DFT results

formula  symmetry  case  method  formation energy [eV]
BaSr3Zn2  C2/m  neutral Zn vacancy (site 1 of 2), 36-atom cell, from the pure elements  DFT-r2SCAN  0.67
PbC2N2S2  C2/c, monoclinic  neutral N self-interstitial, 28-atom supercell, referenced to the pure elements  DFT-PBEsol  1.87